{"formula": "superlattice of alternating (110) layers of perovskite BaTiO3 and BaSnO3", "case": "3 and 1 cation planes in turn, stress-free, space group Pmm2", "xc": "PBEsol", "remark": "not checked against measurements", "lowest zone-center optical phonon frequency of the 40-atom cell without LO-TO splitting [cm⁻¹]": 74, "frequency of the highest zone-center optical mode (40 atoms per cell, no LO/TO splitting) [cm⁻¹]": 767}
{"formula": "amorphous InGaZnO4 quenched at 270 K/ps", "case": "O atom (neighbours Zn at 1.96 Å (which has 4 O), Zn at 2.02 Å (4 O), Zn at 2.06 Å (4 O), In at 2.22 Å (5 O)), sample 6, generated by quenching, no defect introduced, smeared by 1 eV, energy axis anchored to the peak position measured for ZnO", "xc": "r²SCAN with half a core hole", "remark": "not checked against measurements; a learned potential made the glass", "absolute height of the 1st of 3 peaks in the oxygen K-edge absorption spectrum [Mb]": 1.29, "oxygen K-edge photoabsorption cross section at peak 2 of 3 [Mb]": 0.78, "oxygen K-edge X-ray absorption cross section at peak 3 of 3 [Mb]": 0.52}
{"formula": "gas-phase reaction VPhCl3 → VCl3 + Ph", "xc": "a collision-limit estimate on ωB97M(2)//PBE0-D3(BJ)", "remark": "not checked against measurements", "log10(k∞,max/s⁻¹) at 300 °C": -2.7, "log10(k∞,max/s⁻¹) at 400 °C": 0.6}
{"formula": "rutile germanium dioxide", "sg": "P42/mnm", "case": "Co-for-Ge substitution (Co_Ge), net magnetization 0 μB (q = -1), 1 μB (q = -2), metastable geometry for q = -2", "xc": "HISS", "remark": "a lower electronic state was found; a real capture probably passes through an excited state; such barriers missed their lab check, and real ones can be far lower", "classical electron capture barrier at charge -1 from the configuration coordinate diagram [eV]": 0.01, "Marcus electron-capture barrier, q = -1 [eV]": 0.01, "hole capture barrier Eb (classical, CCD, initial charge state q = -2) [eV]": 1.77, "hole capture barrier from Marcus theory (initial charge state -2) [eV]": 1.60}
{"formula": "the reaction Ti(N(CH3)2)2Cl2* → Ti(N(CH3)2)Cl2* + N(CH3)2* on Si-terminated C49-TiSi2(021) (axes a < c < b)", "xc": "r²SCAN+rVV10//rev-vdW-DF2", "remark": "this method puts whole depositions too far uphill", "reaction energy relative to isolated adsorbed species, without coadsorbate interactions [eV]": -0.37}
{"formula": "Ru(PhEt)(chd) adsorbed on Ru(10-15) precovered with 5.9 CO per nm²", "case": "1.69 nm² cell, PhEt: ethylbenzene, chd: 1,3-cyclohexadiene", "xc": "RPBE//rev-vdW-DF2", "remark": "the same calculation in rev-vdW-DF2 missed its lab check on clean surfaces; a bond is so stretched that an adsorbate may be little more than its pieces; an adsorbate's ring lies on the surface, and has nearly left its metal", "surface binding energy of the adsorbate, Eb (negative if bound) [eV]": 0.55}
{"formula": "AlTi2N", "sg": "P63/mmc", "case": "Ga diffusing interstitially", "xc": "r2SCAN", "remark": "not checked against measurements", "Em in the (001) plane [eV]": 0.21, "upper bound on the 3D migration barrier [eV]": 8.47, "formation energy of the highest transition state for Ga migration, referenced to bulk Ga [eV]": 1.77}
{"formula": "molybdenum", "sg": "Im-3m", "case": "(100) cleavage through a layer of substitutional Ru on Mo sites, 2.52 Ru atoms/nm² (1 per 4 primitive surface cells), charge-neutral supercell, cleaved between atomic layers 1.58 Å apart", "xc": "r2SCAN", "remark": "this method missed its lab check; r2SCAN probably overstates the clean faces' magnetism", "relaxed ΔW_sep per Ru atom (bulk-to-surface E_seg, negative if embrittling) [eV]": -1.21, "relative change in relaxed W_sep vs. the pure crystal [%]": -7.2}
{"formula": "interstitially incorporated Co in amorphous MgAl2O4", "case": "q = +1, cell-to-cell mean", "xc": "DD-PBE0 on r²SCAN geometries", "remark": "not checked against measurements; a learned potential made the glass", "diffusion barrier for 10 Å of travel starting at the global-minimum site [eV]": 1.68}
{"formula": "hexagonal gallium nitride", "case": "Fe-for-Ga substitution next to a Zn-for-Ga substitution (Fe_Ga–Zn_Ga), lowest-energy structure taken separately for each charge", "xc": "DD-r²SCAN", "remark": "its two charges lie on unlike sites or axes; not checked against measurements", "(0/1-) thermodynamic transition level above the valence band edge [eV]": 0.90, "pressure coefficient of the (0/-1) transition level relative to the valence band maximum [meV/GPa]": 6, "pressure dependence of the (0/-1) level depth below EC, d(EC − ET)/dP [meV/GPa]": 31}
{"formula": "α-Al2O3", "sg": "R-3c", "case": "Hf on Al's site next to interstitial H, charge -2", "xc": "r2SCAN", "remark": "such values missed their lab check, which had only other elements", "ΔEB(Al 2p) w.r.t. perfect bulk (initial-state approx., 1 atom, 1.8 Å from defect center) [eV]": -0.93, "ΔEB(Al 2p) w.r.t. perfect bulk (initial-state approx., 1 atom, 2.2 Å from defect center) [eV]": -0.63, "ΔEB(Al 2p) w.r.t. perfect bulk (initial-state approx., 1 atom, 2.3 Å from defect center) [eV]": -2.04, "ΔEB(Al 2p) w.r.t. perfect bulk (initial-state approx., 1 atom, 2.8 Å from defect center) [eV]": -0.53, "ΔEB(Al 2p) w.r.t. perfect bulk (initial-state approx., 1 atom, 3.2 Å from defect center) [eV]": -0.55}
{"formula": "ruthenium monosilicide", "sg": "Pm-3m", "case": "vacancy-assisted Y migration, occupying the Ru lattice site, associated with a missing Ru atom", "xc": "RPBE on r²SCAN geometries", "remark": "the same calculation in r2SCAN missed its lab check; may not be converged with the cell's size; an upper bound", "activation energy of diffusion at a fixed vacancy concentration [eV]": 2.47}
{"formula": "rutile SnO2(110), hydroxylated with 4.7 terminal OH/nm² and 4.7 bridging OH/nm²", "case": "reaction O-H* + Ti(NMe2)4 → O-Ti(NMe2)3* + HNMe2 (first ligand exchange), surface cell area 1.29 nm²", "xc": "HSE06-D3(BJ)//r²SCAN+rVV10", "remark": "not checked against measurements; sensitive to the slab's thickness", "ΔE_rxn from the separated reactants to the separated products [eV]": -1.08, "E_rxn with the gaseous product still adsorbed, relative to the separated reactants [eV]": -1.72, "energy required to desorb the gaseous product [eV]": 0.64}
{"formula": "divanadium nitride", "sg": "P-31m", "case": "Ca-for-vanadium substitution (Ca_V)", "xc": "r2SCAN", "remark": "not checked against measurements", "solution energy of Ca relative to bulk Ca and bulk V [eV]": 3.18}
{"formula": "the reaction Al(CH3CH(CH2)CH3)(CH2CHCH2)* → Al(CH3CH(CH2)CH3)* + CH2CHCH2* on Al-terminated Ni2Al3(10-11)", "xc": "harmonic transition-state theory on r²SCAN+rVV10//rev-vdW-DF2", "remark": "the same calculation in rev-vdW-DF2 missed its lab check on barriers; the saddle has no imaginary mode on a rigid slab; the barrier may be too low, as DFT didn't follow the whole path", "log10 k_fwd (s⁻¹) at 200 °C": 10.0, "log10 k_fwd (s⁻¹) at 300 °C": 10.4, "log10 k_fwd (s⁻¹) at 400 °C": 10.7, "log10(k_rev/s⁻¹) at 300 °C, per site at unit coverages": 5.3}
{"formula": "SiMe4 adsorbed on fluorinated rutile TiO2(110), with 5.2 terminal F and 5.2 bridging F per nm²", "case": "coverage 0.87 per nm², intact", "xc": "r²SCAN+rVV10", "remark": "not checked against measurements; depends on the slab's thickness; the surface is metastable, as it has a lower form", "adsorption energy, negative when adsorption is favourable [eV]": -0.36}
{"formula": "hexagonal La2O3", "sg": "P-3m1", "case": "Y on La's site next to a vacancy of O, charge 0, on the O site with 6 La at 2.73 Å", "xc": "r2SCAN", "remark": "such values missed their lab check, which had only other elements", "initial-state EB(defective) − EB(pristine) for La 3d, averaged over 4 atoms 3.1 Å from the defect center [eV]": -0.12, "ΔEB(La 3d) w.r.t. perfect bulk (initial-state approx., 1 atom, 4.2 Å from defect center) [eV]": -0.12, "ΔEB(La 3d) w.r.t. perfect bulk (initial-state approx., 1 atom, 5.1 Å from defect center) [eV]": 0.04}
{"formula": "hafnium nitride", "sg": "Fm-3m", "case": "V_Hf–Cl complex, Cl coordination: 6 N + 4 Hf, vacancy E_f included, Cl ref.: HCl with H2 evolved, Hf ref.: pure element", "xc": "RPBE on rescaled r²SCAN geometries", "remark": "not checked against measurements", "solution energy E_sol excluding zero-point energy [eV]": 5.85, "solution energy including r2SCAN zero-point energy [eV]": 5.85}
{"formula": "non-crystalline In–Ga–Zn oxide with [In]:[Ga]:[Zn] = 10:1:1", "case": "In atom (neighbours O at 2.08, 2.12, 2.13, 2.16 and 2.19 Å; nearest metal In at 3.07 Å; 2.2 Å from the defect) at an O vacancy (charge +1; the missing O was bonded to 2 In and 1 Ga; nearest metals In at 1.8 Å, In at 2.2 Å, Ga at 2.8 Å, In at 3.2 Å and In at 3.5 Å)", "xc": "LAK on r²SCAN geometries", "remark": "not checked against measurements; a learned potential made the glass; it may ionize in a larger cell; the isotropic part lacks core polarization; this form is never the stable one in HSE06", "¹¹⁵In isotropic hyperfine coupling constant [MHz]": 77.0, "¹¹⁵In hyperfine interaction along the principal axis of weakest coupling [MHz]": 64.0, "intermediate-magnitude principal value of the ¹¹⁵In hyperfine tensor [MHz]": 67.0, "principal ¹¹⁵In hyperfine coupling constant of greatest magnitude [MHz]": 101}
{"formula": "zinc blende cadmium telluride", "case": "Si-for-Cd substitution (Si_Cd)", "xc": "r²SCAN+rVV10 with HSE06 band edges", "remark": "a further charge may be stable", "maximum stable charge state, q_max [e]": 2, "lowest thermodynamically stable charge state [e]": 0.00}
{"formula": "non-crystalline In–Ga–Zn oxide with [In]:[Ga]:[Zn] = 3:2:1", "case": "O atom (bonded to 1 In, 2 Ga and 1 Zn at 1.84 to 2.62 Å), defect-free, melt-quenched sample 3", "xc": "LAK on r²SCAN geometries", "remark": "such values missed their lab check; a learned potential made the glass; the sign means little, as η is near 1", "¹⁷O C_Q [MHz]": 2.57}
{"formula": "zinc-blende ZnS(110), with one H2S for each top Zn, a third of them split into SH and H", "case": "band of the antisymmetric S-H stretch of hydrogen-bonded SH2 bonded to Zn (one mode per cell) at the reacting site after the step S-H* + MoO2Cl2 → S-MoO2Cl* + HCl, 1.2 nm² cell", "xc": "rev-vdW-DF2", "remark": "the product may have lower forms", "average length of the stretching bonds [Å]": 1.384}
{"formula": "TS2 for aqueous cleavage of the Si-Si bond of Si(OH)3-SiH2F (silicon cluster model) by HF2⁻", "case": "3 further explicit waters, etchant at 1 mol/L, associative path; at this point: Si-Si breaks", "xc": "ωB97M-V/SMD//B3LYP-D4", "Si-Si Wiberg bond order (bond to the leaving group)": 0.28, "IAO-derived charge of the silicon center [e]": 1.87, "IAO atomic charge on the departing Si atom [e]": 0.30}
{"formula": "non-crystalline In–Ga–Zn oxide with [In]:[Ga]:[Zn] = 2:3:1", "case": "O atom (neighbours Ga at 1.80 Å (which has 4 O), In at 2.08 Å (5 O), In at 2.12 Å (6 O); 4.0 Å from the defect) at an O vacancy holding two H (charge 0; as two H on metals; the missing O was bonded to 1 In and 2 Ga; nearest metals In at 1.9 Å, Ga at 2.0 Å, Ga at 2.5 Å, Ga at 3.2 Å and Ga at 3.6 Å)", "xc": "r2SCAN", "remark": "such values missed their lab check; a learned potential made the glass; includes a lasting rearrangement of the glass", "¹⁷O C_Q [MHz]": 4.57, "ηQ": 0.24}